Calculated properties

crystal	symmetry	functional	result
Dy$_2$CdGe$_4$O$_{12}$	P$\bar{1}$, No. 2	r²SCAN	distance between the nearest germanium and oxygen atoms 1.72 Å; distance between the nearest cadmium and oxygen atoms 2.20 Å; distance between the nearest dysprosium and oxygen atoms 2.25 Å
AuO	C2/m, No. 12	r²SCAN+rVV10	electron mass parallel to the b-axis 0.88 m0; conduction-band effective mass at 2° from the normal to the (001) plane 0.97 m0; m$_e$* (2° from [100]) 7.9 m0
Ni$_6$S$_5$	Cmc2$_1$, No. 36	r²SCAN	net magnetic moment μ 0.00 μ_B/atom
Sc$_3$Pd$_4$	R$\bar{3}$, No. 148	r²SCAN	shear modulus of elasticity 28.0 GPa; Young modulus 77.9 GPa; Poisson's ratio ν 0.39; ρ$_{calc}$ 7.63 g/cm³; bulk modulus (K) 121 GPa; elastic anisotropy (universal index) 0.37